* monoclinic HfO2 in P21/c, Y on Hf's site next to interstitial H, charge -1, spin 1/2, about C1 symmetry, nucleus: Hf with 7 O at 2.12 to 2.24 Å and 1 H at 2.33 Å, with the most spin: HSE06 (remark: this charge is never the stable one) spin density integrated over the atom's Voronoi cell 0.308 electrons, l = 0 projected spin population in the atom's PAW sphere 0.002 electrons, p-projected spin magnetization within the atom's PAW sphere 0.003 electrons, atomic d spin population ρd (PAW sphere) 0.271 electrons
* free-standing HfO₂ slab (parent phase: antipolar orthorhombic Pbca, orientation: (001), cation layers: 6), orientation referred to a 10.0 Å × 5.2 Å × 5.0 Å cell, uncovered faces, each 52 Å² cell containing 2 La in place of central-layer Hf plus 1 O vacancy: r2SCAN+rVV10 (remark: not checked against measurements; the k-mesh can miss a band edge) ionisation energy I measured to the upper of the slab's two vacuum levels 7.08 eV, IP (surface with the lower vacuum level) 6.99 eV, EEA on the high-vacuum-level side of the film 3.47 eV, EEA on the low-vacuum-level side of the slab 3.38 eV, computed energy gap (counting any surface states) 3.6 eV
* ZnEt2 adsorbed on bare β-Si3N4(10-10), coverage 0.76 × 10¹⁴ cm⁻², molecular state: r2SCAN+rVV10 (remark: at best metastable, as a reacted form is lower in r2SCAN+rVV10) slab deformation energy 0.83 eV, E_def(adsorbate) 1.62 eV, interaction energy between the distorted adsorbate and distorted surface -4.14 eV, change in nonlocal dispersion energy on adsorption -0.46 eV
* monoclinic ZrO₂, O vacancy, neutral defect on a triply coordinated O site, averaged over crystal directions: PBEsol (partly with r2SCAN force constants) + T-matrix and Boltzmann transport (remark: the same calculation in r2SCAN missed its lab check; the change in the bonds probably reaches beyond the atoms calculated; the host's anharmonic force constants fit less well than usual; a lower structure may have been missed; this charge state may not be the stable one) lattice thermal conductivity at 300 K for a defect concentration of 1 × 10¹⁷ cm⁻³ 10.7 W/m·K, κph (T = 300 K, n_def = 1 × 10¹⁸ cm⁻³) 10.7 W/m·K, lattice thermal conductivity (LTC) with 1 × 10^19 defects/cm^3 at T = 300 K 10.6 W/m·K, lattice thermal conductivity (LTC) with 1 × 10^20 defects/cm^3 at T = 300 K 9.60 W/m·K, phonon heat conductivity for 1 × 10²¹ defects per cubic centimeter at 300 K 6.35 W/m·K
* GaN, Be-on-Ga substitution neighboring a Mg-on-Ga substitution, charge -1, spin 1/2, about C1 symmetry, nucleus: Mg with 4 N at 2.01 to 2.21 Å, part of the defect, 2.21 Å from the atom with the most spin: r2SCAN on HSE06 geometries (remark: the isotropic part lacks core polarization) ²⁵Mg Fermi contact term a_iso 3.71 MHz, ²⁵Mg axial hyperfine parameter b (A∥ = a + 2b) -1.76 MHz
* Si(100)-(2×1), with one H on each dimer atom, reaction Si-H* + AlMe2Cl → Si-Me* + AlHMeCl (ligand's swap with surface hydrogen), 1.18 nm² cell: transition-state theory on HSE06-D3(BJ)//r2SCAN+rVV10 (remark: not checked against measurements) log10 of the reaction rate per free site (s⁻¹) from the gas phase at 1 Torr and 100 °C -6.3, log10 of the reaction rate per free site (s⁻¹) from the gas phase at 1 Torr and 200 °C -5.0, log10 of the reaction rate per free site (s⁻¹) from the gas phase at 1 Torr and 300 °C -4.2, log10 of the reaction rate per free site (s⁻¹) from the gas phase at 1 Torr and 400 °C -3.6, log10 of the rate constant (s⁻¹) for reaction from the adsorbed state at 100 °C -3.4, log10 of the rate constant (s⁻¹) for reaction from the adsorbed state at 200 °C -0.4
* vacancy-compensated Sr-doped Pca2₁ Hf₀.₅Zr₀.₅O₂, Sr on 6.25% of cation sites and vacancies on 3.12% of O sites, (111) film, -2% biaxial strain, Hf₁₅Zr₁₅Sr₂O₆₂ SQS cell, homogeneous polarization switching via Pbcm with O crossing the cation planes: r2SCAN+rVV10 mean anion shift relative to the cation sublattice 0.662 Å, effective anion charge averaged over the switching path -2.01 e
* α-cristobalite SiO₂(101) slab terminated by 2.4 Me3SiO and 2.4 OH groups per nm² of surface, surface O atom (bonded to H and Si, and to Si of the adsorbate; 3.3 Å below the adsorbate-free surface's top heavy atom) beside intact adsorbed SiCl2, adsorbate coverage of 0.61 per nm²: PBEsol ΔSCF on r2SCAN+rVV10 geometries (remark: its lab check passed, but had no case like this; one of several forms of this termination; at best metastable, as a reacted form is lower) EB(O 1s) (adsorbate-free surface E_vac = 0, calibrated to one experimental line) 538.82 eV, ΔBE(O 1s) vs. the substrate peak 1.60 eV
* rutile GeO2 in P42/mnm, Zn on Ge's site, net spin 1 μB at charge -1 and 0 μB at charge -2: r2SCAN (remark: such barriers missed their lab check, and real ones can be far lower) classical e⁻ capture barrier (CCD curve crossing, q_initial = -1) 0.53 eV, Marcus barrier height for electron trapping at the defect with charge -1 0.72 eV, activation barrier for capture of a hole at charge -2, Marcus model 0.00 eV
* gas-phase dissociative electron attachment e⁻ + BCl2(acac) → BCl(acac)⁻ + Cl, acac: acetylacetonato: CCSD(T)//ωB97X-D3(BJ) (remark: not checked against measurements) 0 K thermochemical limit for the reaction 2.91 eV
* amorphous indium gallium zinc oxide with an atomic ratio of In:Ga:Zn = 3:2:1, O atom (bonded to 1 In and 2 Ga; 3.30 Å from the defect) at an O vacancy (charge 0; the missing O was bonded to 3 In and 1 Zn; nearest metals In at 1.9 Å, Zn at 1.9 Å, In at 2.1 Å, In at 3.2 Å and Zn at 3.5 Å): r2SCAN (remark: not checked against measurements; a learned potential made the glass; it may ionize in a larger cell; with the core hole its sign may differ) O 1s binding energy shift without final-state effects, relative to the O average in the defect-free film 0.34 eV, initial-state O 1s core-level shift (CLS) from the same atom's binding energy in the pristine structure 0.24 eV
* transfer of the Cp ring from adsorbed Al(N(CH₃)₂)2(Cp) to the Al-terminated RuAl(100) surface, leaving Al(N(CH₃)₂)2*: RPBE//rev-vdW-DF2 (remark: an adsorbate's ring lies on the surface, and has nearly left its metal) reaction barrier measured from the adsorbed reactant 0.27 eV
* phosphorus segregated at the Ru(0001)∥TiN(001) coincidence interface, 1 solute per 1.01 nm², 16:11 surface unit cell match, twist angle 4.3°, TiN strain 3.1% and -0.2%: PBEsol (remark: the same calculation in r2SCAN missed its lab check; an idealized interface, with no sites tried inside the TiN) change in Griffith work of interfacial separation per solute atom (Rice-Wang, negative if embrittling), solute on the TiN fracture surface 1.81 eV
* hydroxyl-terminated α-Al₂O₃(0001) at a bridging OH coverage of 15.3 nm⁻², O atom (in a molecule with no bond to the surface; bonded to C and Hf; accepting an H bond from O) of intact adsorbed Hf(MeCp)2Me(OMe), adsorbate coverage of 0.73 per nm²: HSE06 ΔSCF on r2SCAN+rVV10 geometries (remark: its lab check passed, but had no case like this) EB(O 1s) (adsorbate-free surface E_vac = 0, calibrated to one experimental line) 535.49 eV, ΔBE(O 1s) vs. the substrate peak 1.33 eV
* reaction Ni(CH2CHCH2)(Cp)* → Ni(Cp)* + CH2CHCH2* on Si-terminated NiSi2(111) precovered with 5.2 CH2CHCH2 per nm², surface cell area 1.15 nm²: rev-vdW-DF2 (remark: this method missed its lab check on clean surfaces' barriers; the surface itself rearranges; the layer rearranges into a lower form than its reference; the barrier may be too high, as the path starts above the reactants' lowest state; counts from the reactant's rearranged layer; the top may be too high, as its layer is in a higher form than the reactant's; the search may have missed a lower arrangement of the layer; the path may rise further; a lower path may have been missed; only an estimate, as no saddle converged) reaction barrier measured from the adsorbed reactant 3.80 eV
* Zn,W-codoped polar orthorhombic ZrO₂ (Pca2₁) with 6.25% Zn and 6.25% W on the cation sites, zero pressure, single Zr₂₈Zn₂W₂O₆₄ SQS realization, uniform (no nucleation or domain walls) switching via Pbcm with through-plane O displacement past the cations: HSE06 on r2SCAN+rVV10 geometries (remark: not checked against measurements) energy barrier for polarization reversal 145.2 meV per formula unit